HSEsol run on tetragonal HfPd₅Al [P4/mmm], titanium substitutional on hafnium (TiHf), 25% Ti doping finished: DOS near EF (about ±0.4 eV) = 0.148 states/eV per atom